- cubic GaIrNb6 [Pm-3, No. 200]: revTPSS magnetic moment per atom 0.00 μ_B/atom
- triclinic Ga9MgLa10O30 [P-1, No. 2]: r2SCAN meta-GGA magnetic moment per atom 0.00 μ_B/atom
- orthorhombic ZnHg2S3 [Cmc2_1, No. 36]: r2SCAN+rVV10 magnetic moment per atom 0.00 μ_B/atom
- FeAlB [Cmcm]: r2SCAN meta-GGA magnetic moment per atom 0.49 μ_B/atom